Q: What does PET-OMAD-S (machine-learned potential) give for PdCoS$_{3}$ [R3c, No. 161]?
A: The stiffness matrix element C44 is 58.43 GPa, the Voigt-Reuss-Hill Poisson ratio ν$_{VRH}$ is 0.336, the polycrystalline longitudinal sound velocity is 5.925 km/s, the transverse sound velocity v$_{t}$ of the polycrystalline aggregate is 2.945 km/s and the Debye temperature derived from elastic moduli is 397.1 K.

Task: estimate the PET-OMat-S (machine-learned potential) result for AlMo$_{4}$ [I4/m, No. 87].
Answer: stiffness matrix element C44 109.8 GPa, Voigt-Reuss-Hill Poisson ratio ν$_{VRH}$ 0.309, polycrystalline longitudinal sound velocity 6.248 km/s, transverse sound velocity v$_{t}$ of the polycrystalline aggregate 3.285 km/s and Debye temperature derived from elastic moduli 438.0 K

Q: What does r2SCAN+D3(BJ) give for tin monophosphide [P$\bar{3}$m1, No. 164]?
A: The stiffness matrix element C44 is 25.72 GPa and the Voigt-Reuss-Hill Poisson ratio ν$_{VRH}$ is 0.208.

Task: estimate the EAM (force field) result for Ti$_{2}$Ta$_{5}$W [P$\bar{4}$m2, No. 115].
Answer: stiffness matrix element C44 38.08 GPa, Voigt-Reuss-Hill Poisson ratio ν$_{VRH}$ 0.338, polycrystalline longitudinal sound velocity 4.246 km/s, transverse sound velocity v$_{t}$ of the polycrystalline aggregate 2.103 km/s and Debye temperature derived from elastic moduli 268.1 K